Compound	Symmetry	System	Method	Remark	Mean electron effective mass [m_e]	experiment
Ge2 O6 Ti1 Zr1	I4mm, tetragonal	-	PBE	-	0.43	-
wurtzite SiC	-	-	PBE	-	0.36	SiC (phase not stated): electron mass = 0.6 m_e
Ge1 Si11	C2, monoclinic	-	GFN1-xTB (tight binding)	-	0.37	-
SnMgS2	P-6m2	-	vdW-DF2	-	0.28	-
Hf2S3Se	Imm2	-	r2SCAN	-	0.29	-
ordered W0.5Mo0.5O3	P21, monoclinic	(001)-plane biaxial strain: -3%	PBEsol	doubtful	0.33	-
Pb2HfTiO6	Imm2	-	mBJ	-	1.21	-
SnCdSe2 (tin cadmium selenide)	-	2D sheet, same cell size and shape as SnHgSe2	r2SCAN	-	0.32	-
ordered Ge0.5Si2.5N4	Pm, monoclinic	(001)-plane biaxial strain: +1.5%	GFN1-xTB (tight binding)	-	0.96	-
ordered Hf0.25Zr0.75O2	Amm2, orthorhombic	(010)-plane biaxial strain: -1%	rSCAN	-	0.86	-
In8 S1 Se6 Te1	Cm, monoclinic	(100)-plane biaxial strain: -0.8%	r²SCAN+D3(BJ)	-	0.13	-
K6ZnS4	P63mc	+1.5% uniaxial strain along [11-20]	PBEsol	-	0.35	-
cinnabar-type HgTe	-	-	r2SCAN	doubtful	0.41	HgTe (F-43m): electron mass = 0.029 m_e (5.1e+17 carriers per cm³, 300 K, at Fermi level, degenerate n-type, transverse magnetic field thermopower)
LiFeP2O7	P21	-3% uniaxial strain along [001], other dimensions held	PBE	not the ground state; doubtful	7.18	-
Al1 As1 In1 P1	Pmm2, orthorhombic	-	PBEsol	-	0.10	-
Al1 Cu1 S1 Se1	Cc, monoclinic	-	PBEsol	-	0.16	-